Calculated properties

Compound & Symmetry & System & Method & Remark & Result \\
\hline
Ba2Ge & Fm-3m & - & HSE06 & - & computed energy gap 0.37 eV \\
InSn2Te3 & P-3m1 & - & PBEsol & - & c-axis resistivity–mean free path product 21.28 10⁻¹⁶ Ω m² \\
CoCu5 & P4/mmm & under uniaxial strain of +1.5% in the [001] direction & TASK & doubtful: the run may have ended in a false, metastable or unconverged electronic or spin state & maximum spin magnetic moment on a single atom 2.016 μ_B \\
Y5Co4Cu & P4/mmm & - & r²SCAN & - & computed energy gap 0.00 eV \\